## strontium hydride bromide (space group P4/nmm)
r2SCAN+rVV10 results
energy of formation: -1.63 eV per atom

## Cs2HfP2 (space group Ibam)
DFT (PBE) results
energy of formation: -0.71 eV per atom